Calculated properties

With AFQMC on cohesion (with the RPA's size correction), we obtain for Al$_{2}$AsP in #115 an AFQMC cohesive energy of 4.09 eV per atom and a ratio of the correlation contribution to the total cohesive energy of 39 %.
Calculations on Li$_{2}$KSb in #225 with AFQMC on cohesion (with the RPA's size correction) yield an AFQMC cohesive energy of 2.39 eV per atom and a ratio of the correlation contribution to the total cohesive energy of 48 %.
With AFQMC on cohesion (with the RPA's size correction), we obtain for beta-Mg$_{3}$As$_{2}$ in #164 an AFQMC cohesive energy of 2.89 eV per atom and a ratio of the correlation contribution to the total cohesive energy of 44 %.
With AFQMC on cohesion (with the RPA's size correction), we obtain for Li$_{2}$O in #62 an AFQMC cohesive energy of 3.96 eV per atom and a ratio of the correlation contribution to the total cohesive energy of 36 %. Experiment gives Li2O (Fm-3m) a cohesive energy of 278.83 kcal/mol, or 4.0304 eV per atom (single crystal, atomization enthalpy at 298.15 K).
Calculations on Al$_{2}$InN$_{3}$ in #36 with AFQMC on cohesion (with the RPA's size correction) yield an AFQMC cohesive energy of 5.18 eV per atom and a ratio of the correlation contribution to the total cohesive energy of 40 %.
Calculations on BeLiN in #14 with AFQMC on cohesion (with the RPA's size correction) yield an AFQMC cohesive energy of 4.33 eV per atom and a ratio of the correlation contribution to the total cohesive energy of 33 %.
Calculations on Zn$_{2}$SrO$_{3}$ in #71 with AFQMC on cohesion (with the RPA's size correction) yield an AFQMC cohesive energy of 4.23 eV per atom and a ratio of the correlation contribution to the total cohesive energy of 40 %.
With AFQMC on cohesion (with the RPA's size correction), we obtain for InZnAsTe in #160 an AFQMC cohesive energy of 2.78 eV per atom and a ratio of the correlation contribution to the total cohesive energy of 48.8 %.
With AFQMC on cohesion (with the RPA's size correction), we obtain for TlAlO2 in Fd-3m an AFQMC cohesive energy of 5.14 eV per atom and a ratio of the correlation contribution to the total cohesive energy of 35.5 %.
Calculations on PbCaSe$_{2}$ in #123 with AFQMC on cohesion (with the RPA's size correction) yield an AFQMC cohesive energy of 4.04 eV per atom and a ratio of the correlation contribution to the total cohesive energy of 39.4 %.
With AFQMC on cohesion (with the RPA's size correction), we obtain for BaBe$_{2}$P$_{2}$O$_{8}$ in #164 an AFQMC cohesive energy of 5.86 eV per atom and a ratio of the correlation contribution to the total cohesive energy of 31 %.
With AFQMC on cohesion (with the RPA's size correction), we obtain for Be2GeSiN4 in I-4 an AFQMC cohesive energy of 5.50 eV per atom and a ratio of the correlation contribution to the total cohesive energy of 36.5 %.
Calculations on rock-salt SrO with AFQMC on cohesion (with the RPA's size correction) yield an AFQMC cohesive energy of 5.22 eV per atom and a ratio of the correlation contribution to the total cohesive energy of 36.2 %. In the lab, it shows a cohesive energy of 239.8 kcal/mol, or 5.199 eV per atom (rock salt).